Calculated properties

[PBEsol ΔSCF on r2SCAN+rVV10 geometries] OH-terminated α-cristobalite SiO2(101) bearing 4.9 single Si–OH groups per square nanometer, C atom (in C12H34HfN4; bonded to 3 H and N; C-N 1.45 Å) of reacted Hf(NEtMe)4 (turned into C12H34HfN4 (with H2 from the slab, on O)), θ = 0.61 nm⁻² (remark: its lab check passed, but had no case like this; other products may be lower): C 1s core-electron binding energy (CEBE) from the adsorbate-free substrate's vacuum level on a scale anchored to one measured line = 292.03 eV